In2GaAlTe4 (indium gallium aluminum telluride) [#5]; r²SCAN+rVV10; main component V_zz of the EFG tensor at Ga -2.00 ×10²¹ V/m²; asymmetry parameter η of the Ga EFG tensor 0.53; absolute value of eQV_zz/h at the gallium nucleus 8.26 MHz; highest NQR transition frequency for Ga 4.32 MHz; main component V_zz of the EFG tensor at Al -0.81 ×10²¹ V/m²; asymmetry parameter η of the Al EFG tensor 0.67
BaPd2GaSb (barium palladium gallium antimonide) [#129]; r2SCAN; main component V_zz of the EFG tensor at Ba -3.12 ×10²¹ V/m²; asymmetry parameter η of the Ba EFG tensor 0.00; absolute value of eQV_zz/h at the barium nucleus 17.8 MHz; highest NQR transition frequency for Ba 8.90 MHz; main component V_zz of the EFG tensor at Ga 7.54 ×10²¹ V/m²; asymmetry parameter η of the Ga EFG tensor 0.00
Pb2AuBr6 (lead gold bromide) [#14]; r²SCAN+rVV10; main component V_zz of the EFG tensor at Pb -10.4 ×10²¹ V/m²; asymmetry parameter η of the Pb EFG tensor 0.25
Ni-Pd-Pt compound Ni2Pd4Pt3 [#12]; r2SCAN; main component V_zz of the EFG tensor at Ni 2.67 ×10²¹ V/m²; asymmetry parameter η of the Ni EFG tensor 0.17; absolute value of eQV_zz/h at the nickel nucleus 10.5 MHz; highest NQR transition frequency for Ni 5.26 MHz
Ag2CrO4 [I-42m]; r2SCAN; main component V_zz of the EFG tensor at O -3.64 ×10²¹ V/m²; asymmetry parameter η of the O EFG tensor 0.45; absolute value of eQV_zz/h at the oxygen nucleus 2.25 MHz; highest NQR transition frequency for O 0.652 MHz
Sr2AgBiO6 (strontium silver bismuth oxide) [#14]; r2SCAN; main component V_zz of the EFG tensor at Bi -40.2 ×10²¹ V/m²; asymmetry parameter η of the Bi EFG tensor 0.10; absolute value of eQV_zz/h at the bismuth nucleus 410 MHz; highest NQR transition frequency for Bi 68.3 MHz
Co-In-Sn compound Co3InSn2 [#191]; r2SCAN; main component V_zz of the EFG tensor at Co -3.62 ×10²¹ V/m²; asymmetry parameter η of the Co EFG tensor 0.98; absolute value of eQV_zz/h at the cobalt nucleus 36.7 MHz; highest NQR transition frequency for Co 7.05 MHz; main component V_zz of the EFG tensor at In 37.5 ×10²¹ V/m²; asymmetry parameter η of the In EFG tensor 0.10
Cu2CdO4 (copper cadmium oxide) [#141]; r2SCAN; main component V_zz of the EFG tensor at Cu -16.0 ×10²¹ V/m²; asymmetry parameter η of the Cu EFG tensor 0.21; absolute value of eQV_zz/h at the copper nucleus 85.3 MHz; highest NQR transition frequency for Cu 43.0 MHz; main component V_zz of the EFG tensor at Cd -10.3 ×10²¹ V/m²; asymmetry parameter η of the Cd EFG tensor 0.00